short-circuited Al(110)/Hf₀.₅Zr₀.₅O₂(001)/Al(110) capacitor with a polar Pca2_1 film, 8 cation monolayers, chemically ordered, fcc Al epitaxially strained to the ferroelectric, atomically sharp interfaces, monodomain, P referenced to the Fm-3m fluorite phase, layers counted along P; r2SCAN+rVV10 (remark: not checked against measurements; the electrode is strained by up to 6.9%; an electrode reconstructed); LDOS at EF (cation plane 1): 0.11 per eV per cation; LDOS at EF (cation plane 2): 0.0073 per eV per cation; LDOS at EF (cation plane 3): 0.00058 per eV per cation; LDOS at EF (cation plane 4): 6.1e-05 per eV per cation; LDOS at EF (cation plane 5): 0.00012 per eV per cation; LDOS at EF (cation plane 6): 0.0020 per eV per cation
a shorted capacitor of polar (Pca21) Hf0.5Zr0.5O2 (001) between Ta(110) electrodes, 8 cation planes thick, ordered alloy, bcc Ta strained to fit the film, abrupt single-domain model, polarization counted from cubic fluorite, planes counted from the interface that the polarization points away from; r2SCAN+rVV10 (remark: not checked against measurements); LDOS at EF (cation plane 1): 0.14 per eV per cation; LDOS at EF (cation plane 2): 0.0085 per eV per cation; LDOS at EF (cation plane 3): 0.00053 per eV per cation; LDOS at EF (cation plane 4): 5e-05 per eV per cation; LDOS at EF (cation plane 5): 8.2e-05 per eV per cation; LDOS at EF (cation plane 6): 0.0011 per eV per cation
a shorted capacitor of tetragonal (P4mm) BaTiO3 (001) between NiO2-ended LaNiO3(001) electrodes, 17 cation planes thick, ending in BaO, cubic perovskite LaNiO3 strained to fit the film, abrupt single-domain model, planes counted from the interface that the polarization points away from; r2SCAN+rVV10 (remark: not checked against measurements); LDOS at EF (cation plane 1): 0.0092 per eV per cation; LDOS at EF (cation plane 2): 0.015 per eV per cation; LDOS at EF (cation plane 3): 0.0018 per eV per cation; LDOS at EF (cation plane 4): 0.0019 per eV per cation; LDOS at EF (cation plane 5): 0.00021 per eV per cation; LDOS at EF (cation plane 6): 0.00026 per eV per cation
short-circuited V(001)/PbTiO₃(001)/V(001) capacitor with a tetragonal P4mm film, 16 cation planes thick, ending in TiO2 below and PbO above, bcc V strained to fit the film, abrupt single-domain model, polarized toward the top interface, planes counted from the interface that the polarization points away from; r2SCAN+rVV10 (remark: not checked against measurements; the electrode is strained by up to 7.9%); LDOS at EF (cation plane 1): 0.38 per eV per cation; LDOS at EF (cation plane 2): 0.0076 per eV per cation; LDOS at EF (cation plane 3): 0.13 per eV per cation; LDOS at EF (cation plane 4): 0.0012 per eV per cation; LDOS at EF (cation plane 5): 0.090 per eV per cation; LDOS at EF (cation plane 6): 0.00078 per eV per cation
wurtzite Al₀.₆₇Sc₀.₃₃N(0001) film sandwiched between two Ta(111) electrodes under short-circuit boundary conditions, 8 cation planes thick, ordered alloy with zigzag chains of the rarer cation, bcc Ta strained to fit the film, single domain, planes counted from the interface that the polarization points away from; r2SCAN+rVV10 (remark: not checked against measurements; the electrode is strained by up to 5.3%; an electrode reconstructed; an interface reacted); LDOS at EF (cation plane 1): 0.035 per eV per cation; LDOS at EF (cation plane 2): 0.0037 per eV per cation; LDOS at EF (cation plane 3): 0.00067 per eV per cation; LDOS at EF (cation plane 4): 0.00014 per eV per cation; LDOS at EF (cation plane 5): 0.00041 per eV per cation; LDOS at EF (cation plane 6): 0.0019 per eV per cation
short-circuited Ru(0001)/Hf₀.₅Zr₀.₅O₂(111)/Ru(0001) capacitor with a polar Pca2_1 film, 6 cation planes thick, ordered alloy, hcp Ru strained to fit the film, abrupt single-domain model, polarization counted from cubic fluorite, with 1/2 N added for each outermost cation at its top interface, polarized toward the top interface, planes counted from the interface that the polarization points away from; r2SCAN+rVV10 (remark: not checked against measurements); LDOS at EF (cation plane 1): 0.077 per eV per cation; LDOS at EF (cation plane 2): 0.0044 per eV per cation; LDOS at EF (cation plane 3): 0.00021 per eV per cation; LDOS at EF (cation plane 4): 0.00014 per eV per cation; LDOS at EF (cation plane 5): 0.0029 per eV per cation; LDOS at EF (cation plane 6): 0.059 per eV per cation
a shorted capacitor of polar (Pca21) Hf0.5Zr0.5O2 (001) between Mo(110) electrodes, 8 cation planes thick, ordered alloy, bcc Mo strained to fit the film, abrupt single-domain model, polarization counted from cubic fluorite, polarized from bottom to top, with one O moved from the film's outermost layer into the electrode at the bottom interface, one per 79 Å², neutral cell, planes counted from the interface that the polarization points away from; r2SCAN+rVV10 (remark: not checked against measurements; the moved atom left the layer that it was put in); LDOS at EF (cation plane 1): 0.095 per eV per cation; LDOS at EF (cation plane 2): 0.0062 per eV per cation; LDOS at EF (cation plane 3): 0.00038 per eV per cation; LDOS at EF (cation plane 4): 3e-05 per eV per cation; LDOS at EF (cation plane 5): 5e-05 per eV per cation; LDOS at EF (cation plane 6): 0.00066 per eV per cation
(0001)-oriented wurtzite Al₀.₆₇Sc₀.₃₃N between short-circuited aluminum-terminated RhAl(001) electrodes, 8 cation planes thick, ordered alloy with zigzag chains of the rarer cation, CsCl-type RhAl strained to fit the film, abrupt single-domain model, planes counted from the interface that the polarization points away from; r2SCAN+rVV10 (remark: not checked against measurements; the electrode is strained by up to 5.3%); LDOS at EF (cation plane 1): 0.048 per eV per cation; LDOS at EF (cation plane 2): 0.0030 per eV per cation; LDOS at EF (cation plane 3): 0.00085 per eV per cation; LDOS at EF (cation plane 4): 0.00012 per eV per cation; LDOS at EF (cation plane 5): 0.00012 per eV per cation; LDOS at EF (cation plane 6): 0.00054 per eV per cation